Computed values

Q: What does r²SCAN+rVV10 give for C18H16FN (#2)?
A: The electron density-of-states effective mass is 6.4 m_0, the 300 K effective density of conduction-band states NC is 4.1e+20 per cm³, the CB1–CB2 separation is 0.01 eV, the hole mass is 15 m_0, the hole density-of-states effective mass is 12 m_0 and the effective density of states at the valence band edge at 300 K is 1e+21 per cm³.

Task: estimate the r2SCAN result for Be2Ge2AsP3 (C2).
Answer: electron density-of-states effective mass 0.61 m_0, 300 K effective density of conduction-band states NC 1.2e+19 per cm³, CB1–CB2 separation 0.03 eV, hole mass 0.36 m_0, hole density-of-states effective mass 0.64 m_0 and effective density of states at the valence band edge at 300 K 1.3e+19 per cm³

Task: estimate the r2SCAN result for Cd3(SeO3)2Cl2 (#12).
Answer: electron density-of-states effective mass 1.1 m_0, 300 K effective density of conduction-band states NC 2.8e+19 per cm³, CB1–CB2 separation 0.88 eV, hole mass 1.7 m_0, hole density-of-states effective mass 3.0 m_0 and effective density of states at the valence band edge at 300 K 1.3e+20 per cm³

Task: estimate the r²SCAN+rVV10 result for PrNdH2I4 (P-6m2).
Answer: electron density-of-states effective mass 4.0 m_0, 300 K effective density of conduction-band states NC 2e+20 per cm³, CB1–CB2 separation 0.25 eV, hole mass 1.2 m_0, hole density-of-states effective mass 1.5 m_0 and effective density of states at the valence band edge at 300 K 4.6e+19 per cm³

Task: estimate the r²SCAN+rVV10 result for PS5Cl (#1).
Answer: electron density-of-states effective mass 2.2 m_0, 300 K effective density of conduction-band states NC 8.4e+19 per cm³, CB1–CB2 separation 0.59 eV, hole mass 2.1 m_0, hole density-of-states effective mass 3.3 m_0 and effective density of states at the valence band edge at 300 K 1.5e+20 per cm³

Q: What does r2SCAN give for La3IO8 (Cmcm)?
A: The electron density-of-states effective mass is 1.0 m_0, the 300 K effective density of conduction-band states NC is 2.7e+19 per cm³, the CB1–CB2 separation is 0.29 eV, the hole mass is 2.6 m_0, the hole density-of-states effective mass is 3.0 m_0 and the effective density of states at the valence band edge at 300 K is 1.3e+20 per cm³.

Q: What does r²SCAN+rVV10 give for C14H12N2O6Zn (#15)?
A: The electron density-of-states effective mass is 12 m_0, the 300 K effective density of conduction-band states NC is 1e+21 per cm³, the CB1–CB2 separation is 0.00 eV, the hole density-of-states effective mass is 31 m_0, the effective density of states at the valence band edge at 300 K is 4.3e+21 per cm³ and the energy offset between the first and second valence bands is 0.00 eV.

Q: What does r2SCAN give for Sr2AlSbS5 (#36)?
A: The electron density-of-states effective mass is 2.1 m_0, the 300 K effective density of conduction-band states NC is 7.6e+19 per cm³, the CB1–CB2 separation is 0.00 eV, the hole mass is 0.94 m_0, the hole density-of-states effective mass is 2.4 m_0 and the effective density of states at the valence band edge at 300 K is 9.3e+19 per cm³.

Task: estimate the r²SCAN+U result for Na2CuVF7 (#62).
Answer: electron density-of-states effective mass 4.6 m_0, 300 K effective density of conduction-band states NC 2.5e+20 per cm³, ΔE to next CB (same spin) 0.00 eV, spin splitting between the conduction band edges 2.31 eV, hole mass 7.4 m_0 and hole density-of-states effective mass 3.8 m_0

Q: What does r2SCAN give for YIrO4 (#14)?
A: The electron density-of-states effective mass is 5.8 m_0, the 300 K effective density of conduction-band states NC is 3.5e+20 per cm³, the ΔE to next CB (same spin) is 0.07 eV, the hole mass is 2.5 m_0, the hole density-of-states effective mass is 6.8 m_0 and the effective density of states at the valence band edge at 300 K is 4.4e+20 per cm³.

Q: What does r²SCAN+U give for Fe3CrV2(PO4)6 (#1)?
A: The electron density-of-states effective mass is 16 m_0, the 300 K effective density of conduction-band states NC is 1.6e+21 per cm³, the ΔE to next CB (same spin) is 0.90 eV, the spin splitting between the conduction band edges is 0.11 eV, the hole mass is 19 m_0 and the hole density-of-states effective mass is 7.7 m_0.

Task: estimate the r2SCAN result for TlPt3O4 (Fm-3m).
Answer: electron density-of-states effective mass 2.7 m_0, 300 K effective density of conduction-band states NC 1.1e+20 per cm³, CB1–CB2 separation 0.01 eV, hole mass 1.6 m_0, hole density-of-states effective mass 4.2 m_0 and effective density of states at the valence band edge at 300 K 2.2e+20 per cm³

Q: What does r2SCAN give for CsBrF4 (#15)?
A: The electron density-of-states effective mass is 9.3 m_0, the 300 K effective density of conduction-band states NC is 7.2e+20 per cm³, the CB1–CB2 separation is 0.00 eV, the hole mass is 10 m_0, the hole density-of-states effective mass is 18 m_0 and the effective density of states at the valence band edge at 300 K is 1.9e+21 per cm³.

Q: What does r²SCAN+rVV10 give for Hg(SeH)Br (#8)?
A: The electron density-of-states effective mass is 0.30 m_0, the 300 K effective density of conduction-band states NC is 4.1e+18 per cm³, the CB1–CB2 separation is 3.01 eV, the hole mass is 0.81 m_0, the hole density-of-states effective mass is 2.2 m_0 and the effective density of states at the valence band edge at 300 K is 7.9e+19 per cm³.

Task: estimate the r²SCAN+rVV10 result for CsTl2LaCl6 (#146).
Answer: electron density-of-states effective mass 20 m_0, 300 K effective density of conduction-band states NC 2.3e+21 per cm³, CB1–CB2 separation 0.05 eV, hole mass 3.1 m_0, hole density-of-states effective mass 2.7 m_0 and effective density of states at the valence band edge at 300 K 1.1e+20 per cm³

Task: estimate the r²SCAN+rVV10 result for CrW2Se2S4 (#160).
Answer: electron density-of-states effective mass 3.7 m_0, 300 K effective density of conduction-band states NC 1.8e+20 per cm³, ΔE to next CB (same spin) 0.00 eV, hole mass 0.85 m_0, hole density-of-states effective mass 0.79 m_0 and effective density of states at the valence band edge at 300 K 1.8e+19 per cm³